DFT results

Crystal; Functional; Shortest C-Ir distance (adsorbate C, surface Ir) [Å]; Internal C-H bond length of the adsorbate [Å]; Carbon–carbon bond length in the adsorbate [Å]
C₂H₄/Ir(211); rev-vdW-DF2; 2.12; 1.10; 1.49